Computed values

[r²SCAN + SOC] B2 Co3 La1 [P6/mmm, hexagonal]: magneto-crystalline anisotropy energy density K_MCA = 0.029 MJ/m³, anisotropy energy E_ani = 0.0042 meV per magnetic atom
[r²SCAN with HSE06 band edges] W2B on β-Ga2O3(100) (remark: this method failed its lab check): φBn = 0.58 eV
[DFT-r2SCAN] Fe2IrPt2 [Immm], 193Ir Mössbauer spectrum: ΔEQ(Ir) = 2.42 mm/s, EFG Vzz (Ir) = 13.9 ×10²¹ V/m², electric field gradient asymmetry η at the iridium nucleus = 0.91
[r²SCAN+rVV10 shifted to the HSE06 gap] C₁₄H₁₆N₂O [P1̄, triclinic]: computed blueshift of the absorption onset from the bandgap = 0.05 eV
[r²SCAN + SOC] V2FePt9 [P4/mmm]: magneto-crystalline anisotropy energy density K_MCA = 5.07 MJ/m³, anisotropy energy E_ani = 1.9 meV per magnetic atom
[r²SCAN + SOC] Ag1 Pd14 Pt1 [Amm2, orthorhombic]: orbital moment μL of Pt for spins parallel to the a axis = 0.179 Bohr magnetons
[r²SCAN+rVV10] 1T-palladium disulfide: lowest plasmon excitation energy = 4.24 eV, width of the transparent region above the plasmon frequency = 0.00 eV
[r²SCAN + SOC] Au2 Fe1 Ni1 [P4mm, tetragonal]: magneto-crystalline anisotropy energy density K_MCA = -0.79 MJ/m³, anisotropy energy E_ani = -0.14 meV per magnetic atom
[r²SCAN + SOC] BaSrMn2O5 [P4/mmm]: m_orb(Mn) for M ∥ c = -0.022 Bohr magnetons, orbital moment μL of Mn for spins parallel to the a axis = -0.001 Bohr magnetons
[DFT-r2SCAN] Au2 La1 Sr2 [P4/mbm, tetragonal], recoil-free γ-ray resonance absorption by gold-197: ΔEQ(Au) = -0.80 mm/s, EFG Vzz (Au) = -6.95 ×10²¹ V/m², electric field gradient asymmetry η at the gold nucleus = 0.73
[DFT-r2SCAN] Cs2CrH5 [P4/mmm]: AFM–PM transition temperature TN = 36 K, magnetic ordering temperature in the mean-field approximation = 160 K, TCW = -172 K, magnon band width = 26 meV, max. magnon speed = 15 km s⁻¹, min. magnon speed = 3.4 km s⁻¹
[r²SCAN+rVV10 shifted to the HSE06 gap] Cl5 Rb6 [C2/m, monoclinic]: refractive index extrapolated to infinite wavelength = 1.85, optical dielectric constant = 3.41, real part of the complex refractive index at 589 nm = 1.38, birefringence in the long-wavelength limit = 0.050, refractive-index anisotropy at 589 nm = 0.404, energy at which direct absorption first reaches 1 per micrometre = 0.95 eV